Simulation summary

Q: What does HSE06 on r2SCAN geometries give for BP (F-43m) with 6.25% of the P atoms replaced by Te (2.7×10²¹ cm⁻³) (periodically repeated neutral dopants, lattice constants fixed at the undoped r2SCAN values, no SOC) (remark: this method missed its lab check)?
A: The calculated band-gap change ΔE$_g$ for jellium electron doping of the pure host to the same carrier concentration is -0.070 eV, the Drude effective mass of the pure host with as many conduction electrons on a homogeneous positive background is 0.426 m₀ and the unscreened ω$_p$ of the jellium-compensated pristine host at equal electron concentration is 2.95 eV.

Q: What does TASK on r2SCAN geometries give for rhombohedral (R3m) InGaZnO$_4$ in which 4% of the Zn is replaced by W ([W] = 4.9×10²⁰ cm⁻³) (separate Ga and Zn layers, neutral dopants (periodic supercell), pristine r2SCAN lattice, site symmetry 3m, spin-orbit coupling excluded) (remark: the same calculation in HSE06 missed its lab check)?
A: The calculated band-gap change ΔE$_g$ for jellium electron doping of the pure host to the same carrier concentration is -0.027 eV, the optical bandgap increase of the undoped host with as many excess electrons in a homogeneous neutralizing background is 1.041 eV, the Drude effective mass of the pure host with as many conduction electrons on a homogeneous positive background is 0.417 m₀ and the unscreened ω$_p$ of the jellium-compensated pristine host at equal electron concentration is 1.80 eV.

Task: estimate the r²SCAN result for GaSb (F-43m) with C on 3.12% of the Sb sites (5.5×10²⁰ cm⁻³) (periodic array of neutral dopants, at the undoped r2SCAN+rVV10 lattice, no spin-orbit coupling) (remark: the same calculation in HSE06 missed its lab check).
Answer: calculated hole-induced band gap change in the pristine host (jellium model, equal carrier density) 0.001 eV, increase in the optical gap ΔE$_g$,opt (undoped host, equal hole density in jellium) 0.487 eV, optical mass of the pristine host at the same hole density with compensating jellium 0.321 m₀ and bare plasma energy of the undoped host with the same number of holes in jellium 1.54 eV

Q: What does r²SCAN give for rhombohedral (R3m) InGaZnO$_4$ in which 4% of the Zn is replaced by Hf ([Hf] = 4.9×10²⁰ cm⁻³) (layered Ga/Zn ordering, periodically repeated neutral impurities, r2SCAN lattice of the pure host crystal, spin-orbit coupling not included) (remark: the same calculation in HSE06 missed its lab check)?
A: The calculated band-gap change ΔE$_g$ for jellium electron doping of the pure host to the same carrier concentration is -0.002 eV, the optical bandgap increase of the undoped host with as many excess electrons in a homogeneous neutralizing background is 1.145 eV, the Drude effective mass of the pure host with as many conduction electrons on a homogeneous positive background is 0.413 m₀ and the unscreened ω$_p$ of the jellium-compensated pristine host at equal electron concentration is 1.81 eV.